Computed values

DFT-PBEsol gives the band of the antisymmetric Ga-O stretch of OH bonded to Ga (one mode per cell) at the reacting site before the step Ga-O-H* + HfCl4 → Ga-O-HfCl3* + HCl (earlier: GaMe3 binds at O-H and loses Me as CH4, then H2O replaces the grafted group's Me with OH, releasing CH4 (twice)) on α-cristobalite SiO2(101) with 4.9 single silanols per nm² (1.6 nm² cell) (remark: not checked against measurements; another conformer than in r2SCAN+rVV10; less sure, as it couples to atoms that were held; rough, from few k-points) an infrared intensity (per cell, summed over both in-plane directions) of 740 km/mol.
r2SCAN+rVV10 predicts that the band of the O-H stretch of hydrogen-bonded OH bonded to Hf and In (one mode per cell) at the reacting site before the step O-H* + O-HfCl3* → (O)2HfCl2* + HCl (earlier: HfCl4 binds at O-H and loses Cl as HCl) on amorphous InGaZnO4 surface model (OH coverage = 6.9 nm⁻²) (computational cell 1.2 nm² in area) (remark: not checked against measurements; one small patch, and a learned potential made the glass) has an infrared intensity (per cell, field normal to the surface) of 260 km/mol.
DFT-PBEsol gives the band of the bend of OH bonded to two Al (mixed with the bend of OH bonded to two Al and Mo; the 4th highest in wavenumber of 7 such; one mode per cell) at the reacting site before the step O-H* + (O)2MoF4* → (O)3MoF3* + HF (earlier: MoF6 binds at O-H and loses F as HF, then the grafted group loses F as HF to another O-H) on hydroxyl-covered (0001) face of alpha-Al2O3 with 15.3 bridged OH groups/nm² (computational cell 1.4 nm² in area) (remark: not checked against measurements; rough, from few k-points) an infrared intensity (per cell, summed over both in-plane directions) of 24 km/mol.
r2SCAN+rVV10 predicts that the band of the rock of NH2 bonded to Si (the higher in wavenumber of 2 such; one mode per cell) at the reacting site before the step N-H* + SiMe3(NMe2) → N-SiMe3* + HNMe2 on amorphous Si3N4 with 4.3 NH2/nm² and 4.3 NH/nm² (computational cell 1.2 nm² in area) (remark: not checked against measurements; one small patch, and a learned potential made the glass) has an infrared intensity (per cell, field normal to the surface) of 4.9 km/mol.
DFT-PBEsol predicts that the band of the Si-H stretch of SiH bonded to four Si (one mode per cell) at the reacting site before the step H* + H* → H2(g) (at an adatom and the nearest rest atom (Si-H and Ge-H)) on otherwise clean Si(111)-2×2 with adatoms (computational cell 1.5 nm² in area) (remark: not checked against measurements; rough, from few k-points) has an infrared intensity (per cell, summed over both in-plane directions) of 0.0 km/mol.
DFT-PBEsol gives the band of the antisymmetric Mo-O stretch of O bonded to Hf and Mo (one mode per cell) at the reacting site after the step O-H* + MoO2Cl2 → O-MoO2Cl* + HCl on amorphous HfO2 with 6.7 OH per nm² (1.2 nm² cell) (remark: not checked against measurements; one small patch, and a learned potential made the glass; the product may have lower forms) an infrared intensity (per cell, field normal to the surface) of 8.8 km/mol.